Computed values

Calculations on F on S's site in ZnGa2S4 (P-42m) with HSE06 (remark: further charges may be stable) yield a (1+/1−) thermodynamic transition level above the valence band edge of 2.38 eV and a (1+/1−) thermodynamic transition level below the conduction band edge of 0.80 eV. Calculations on the Nd_{Ca} defect in Li₂CaGeO₄ (I-42m, No. 121) with HSE06 (remark: 4f levels left out) yield a (1+/1−) thermodynamic transition level above the valence band edge of 5.29 eV and a (1+/1−) thermodynamic transition level below the conduction band edge of 0.88 eV. With r2SCAN+rVV10 with HSE06 band edges, we obtain for N on Se's site in Mg2CdSe3 (Cc) (site 4a at 0.37 0.26 0.63) a (2+/1+) thermodynamic transition level above the valence band edge of 0.04 eV, a (2+/1+) thermodynamic transition level below the conduction band edge of 2.84 eV, a (0/1−) thermodynamic transition level above the valence band edge of 0.75 eV and a (0/1−) thermodynamic transition level below the conduction band edge of 2.14 eV. Calculations on the N_{S} defect in Y₄Si₂O₇S₃ (I4₁/amd, No. 141) (on the 16f position with (x, y, z) = (0.35, 0, 0)) with HSE06 yield a (0/1−) thermodynamic transition level above the valence band edge of 0.86 eV and a (0/1−) thermodynamic transition level below the conduction band edge of 2.67 eV.